| Formula | Space group | Case | Functional | Remark | Result |
|---|---|---|---|---|---|
| 4H-SiC | - | Ta interstitial defect (Taᵢ), chemical potentials referenced to the elemental phases | hybrid DFT (HSE06) | a lower state may be missing; a hybrid suits this metal reservoir poorly; not checked against measurements | formation energy with Fermi level at valence band top (charge 0) 10.41 eV; formation energy with Fermi level at valence band top (charge -1) 13.12 eV |
| wurtzite ZnO | P63mc | As on Zn's site, in the growth that favours it most, with chemical potentials relative to the elements of 0 eV for As and -1 eV for Zn | r²SCAN with HSE06 band edges | not checked against measurements | formation energy with Fermi level at valence band top (charge +2) -1.79 eV; formation energy with Fermi level at valence band top (charge +1) -0.49 eV |
| ferroelectric orthorhombic ZrO₂ | - | Au interstitial defect (Auᵢ), chemical potentials referenced to the elemental phases | hybrid DFT (HSE06) | a lower state may be missing; the guest may have taken a host atom's site; not checked against measurements | formation energy with Fermi level at valence band top (charge -1) 10.88 eV |
| w-AlN | - | Ge replacing Al (GeAl), under the most favourable growth conditions for the dopant, Δμ_Ge = 0 eV and Δμ_Al = -2.23 eV relative to the elemental phases | r²SCAN with HSE06 band edges | an unsure finite-size correction; not checked against measurements | formation energy with Fermi level at valence band top (charge -3) 19.58 eV |
| Ga1 In1 O4 Zn1 | R3m | Na interstitial defect (Naᵢ), optimal growth conditions for doping, Na at -1.35 eV on a chemical-potential scale where the pure element is 0 | r²SCAN with HSE06 band edges + a hydrogenic model with r²SCAN's band mass | a lower state may be missing; not checked against measurements | formation energy with Fermi level at valence band top (charge 0) 1.95 eV |
| zeta-Nb₂O₅ | - | Si interstitial defect (Siᵢ), optimal growth conditions for doping, Si at -2.67 eV on a chemical-potential scale where the pure element is 0 | r²SCAN with HSE06 band edges | a lower state may be missing; not checked against measurements | formation energy with Fermi level at valence band top (charge +4) -11.82 eV; formation energy with Fermi level in mid gap -3.70 eV |
| cubic Y₂O₃ | - | C interstitial defect (Cᵢ), optimal growth conditions for doping, C at 0 eV on a chemical-potential scale where the pure element is 0 | r²SCAN with HSE06 band edges | a lower state may be missing; an unsure finite-size correction; not checked against measurements | formation energy with Fermi level at valence band top (charge +4) -5.84 eV |
| hexagonal La2O3 | P-3m1 | Ti on La's site, in the growth that favours it most, with chemical potentials relative to the elements of -0.27 eV for Ti and -1.02 eV for La | r²SCAN with HSE06 band edges | not checked against measurements | formation energy with Fermi level at valence band top (charge +1) -2.67 eV; formation energy with Fermi level at valence band top (charge 0) 1.57 eV; formation energy with Fermi level at valence band top (charge -1) 6.16 eV; formation energy with Fermi level at valence band top (charge -2) 10.97 eV; formation energy with Fermi level at valence band top (charge -3) 16.12 eV; formation energy with Fermi level in mid gap -0.03 eV |
| Hf1 O4 Zr1 | Cmmm | B interstitial defect (Bᵢ), optimal growth conditions for doping, B at -0.18 eV on a chemical-potential scale where the pure element is 0 | r²SCAN with HSE06 band edges | a lower state may be missing; the host itself is unstable; the chemical potentials are unsure; not checked against measurements | formation energy with Fermi level at valence band top (charge +3) -9.23 eV; formation energy with Fermi level at valence band top (charge +1) 0.23 eV; formation energy with Fermi level at valence band top (charge 0) 4.90 eV; formation energy with Fermi level at valence band top (charge -1) 9.16 eV; formation energy with Fermi level at valence band top (charge -2) 13.17 eV; formation energy with Fermi level at valence band top (charge -3) 17.56 eV |
| beta-Si₃N₄ | - | Ba replacing Si (BaSi), under the most favourable growth conditions for the dopant, Δμ_Ba = -2.52 eV and Δμ_Si = -1.6 eV relative to the elemental phases | r²SCAN with HSE06 band edges | not converged with the cell's size; not checked against measurements | formation energy with Fermi level at valence band top (charge -2) 12.63 eV; formation energy with Fermi level in mid gap 6.86 eV |
| Al7 N8 Sc1 | Cm | P interstitial defect (Pᵢ), ordered phase of the alloy, optimal growth conditions for incorporation, P chemical potential -0.12 eV relative to its elemental reference | r²SCAN with HSE06 band edges | a lower state may be missing; the guest may have taken a host atom's site; an unsure finite-size correction; the host itself is unstable; the chemical potentials are unsure; not checked against measurements | formation energy with Fermi level at valence band top (charge +5) -3.87 eV |
| cristobalite-like GeSe2 | I-42d | gadolinium-for-germanium substitution, Δμ_Gd = 0 eV, Δμ_Ge = 0 eV, relative to the elemental phases | r²SCAN+rVV10 with HSE06 band edges | not converged with the cell's size; the guest's 4f shell is frozen; not checked against measurements | formation energy with Fermi level at valence band top (charge +1) -2.75 eV; formation energy with Fermi level at valence band top (charge -1) -1.59 eV; formation energy with Fermi level in mid gap -2.78 eV |
| GeSi3 | P-4m2 | S on Ge's site, an ordered alloy, in the growth that favours it most, with chemical potentials relative to the elements of -1.14 eV for S and 0 eV for Ge | r²SCAN with HSE06 band edges | not checked against measurements | formation energy with Fermi level at valence band top (charge +2) 1.56 eV; formation energy with Fermi level at valence band top (charge +1) 1.92 eV; formation energy with Fermi level at valence band top (charge 0) 2.76 eV; formation energy with Fermi level in mid gap 2.38 eV |
| monoclinic HfO₂ | P2₁/c | As interstitial defect (Asᵢ), chemical potentials referenced to the elemental phases | hybrid DFT (HSE06) | a lower state may be missing; an unsure finite-size correction; not checked against measurements | formation energy with Fermi level at valence band top (charge +5) -5.98 eV |
| zincblende GaSb | F4̄3m | Cl interstitial defect (Clᵢ), optimal growth conditions for doping, Cl at -1.68 eV on a chemical-potential scale where the pure element is 0 | r²SCAN+rVV10 with HSE06 band edges | an unsure finite-size correction; a lower state may be missing; not checked against measurements | formation energy with Fermi level at valence band top (charge -1) 2.97 eV |
| rutile TiO2 | P42/mnm | interstitial Al, in the growth that favours it most, with chemical potentials relative to the elements of -2.71 eV for Al | r²SCAN with HSE06 band edges + a polaron self-interaction correction | a lower state may be missing; not checked against measurements | formation energy with Fermi level at valence band top (charge +2) -4.91 eV |